Simulation summary

Q: What does rev-vdW-DF2+U give for HfTi3O8 (I-42m) (remark: doubtful: it includes the strain energy of another functional's geometry)?
A: The energy of mixing from HfO2 and TiO2 in the P42/nmc structure is -9.665 meV/atom.

Q: What does PBE+U give for TiHf3O8 (I-42m, No. 121) (remark: doubtful: it includes the strain energy of another functional's geometry)?
A: The energy of mixing from HfO2 and TiO2 in the P42/nmc structure is -29.78 meV/atom.